Calculated properties

r2SCAN+rVV10 run on monoclinic BiSbTe3 (space group P2/m), P interstitial, ordered phase of the alloy finished: distance from the P atom to its nearest neighbour, Te (charge +3) = 2.55 Å, distance from the P atom to its nearest neighbour, Te (charge -1) = 2.48 Å